DFT results

At the r2SCAN level, vacancy-assisted Cd migration in Si₂Ti (Fddd) (on the Si sublattice, in a pair with one Si vacancy, cell setting with a < b < c) (remark: this method missed its lab check) shows an activation energy of diffusion at a fixed vacancy concentration of 0.42 eV. At the HSE06 on r2SCAN geometries level, an O atom (bonded to 1 Ga and 3 Zn; 2.87 Å from the defect) at interstitial H (charge +1; as a hydroxyl; nearest metals Zn at 2.3 Å, Zn at 2.4 Å, Zn at 2.6 Å, In at 2.8 Å and Zn at 3.0 Å) in amorphous 5:1:3 indium-gallium-zinc oxide (remark: such values missed their lab check; a learned potential made the glass) shows a quadrupole coupling C_Q of ¹⁷O of -1.94 MHz. According to HSE06, Al-site Nb (Nb_Al) in Al₇N₈Sc (Cm) (ordered alloy, Wyckoff position 2a, coordinated by 4 N at an average distance of 1.91 Å) has a distance from the Nb atom to its nearest neighbour, N (charge +2) of 1.91 Å, a displacement of the Nb atom from the lattice site (charge +2) of 0.05 Å, a distance from the Nb atom to its nearest neighbour, N (charge +1) of 1.96 Å, a displacement of the Nb atom from the lattice site (charge +1) of 0.09 Å, a distance from the Nb atom to its nearest neighbour, N (charge 0) of 2.06 Å and a displacement of the Nb atom from the lattice site (charge 0) of 0.28 Å. At the HSE06 level, the complex formed by Si-site Al and Si on the C site (Al_Si–Si_C) in 4H-CSi (ground-state configuration in each charge state) (remark: not checked against measurements) shows a change in formation energy at a hydrostatic volume change of -1.5% (charge +1, Fermi level at the valence band top) of 324 meV, a change in formation energy at a hydrostatic volume change of +1.5% (charge +1, Fermi level at the valence band top) of -322 meV, a change in formation energy at -2% biaxial strain in the (001) plane (charge +1, Fermi level at the valence band top) of 1348 meV, a change in formation energy at +2% biaxial strain in the (001) plane (charge +1, Fermi level at the valence band top) of -1100 meV, a change in formation energy at -1% strain under uniaxial stress along [100] (charge +1, Fermi level at the valence band top) of 312 meV and a change in formation energy at +1% strain under uniaxial stress along [100] (charge +1, Fermi level at the valence band top) of -207 meV.